First-principles data

Within transition-state theory on optB88-vdW//r2SCAN+rVV10, the reaction RuCpEt(CO)2 → Ru(C5H5)Et(CO)* + CO (RuCpEt(CO)2 = dicarbonyl(cyclopentadienyl)(ethyl)ruthenium) at a full inhibitor layer of acetic acid (bound by AcOH + OH* → C2H3O2* + H2O; 3.4 per nm²) on amorphous SiO2 with 4.1×10¹⁴ OH/cm² (1.45 nm² periodic slab, gas held at 10 Pa) (remark: not checked against measurements; one patch of a glass that a learned potential made; the separated products may be too high; the slab has a lower form; with estimated vibrations) is found to have an EA (Arrhenius) for volatile product desorption at 250 °C of 0.32 eV and a log10 of the rate coefficient for desorption of the gaseous product in s⁻¹ at 250 °C of 11.2.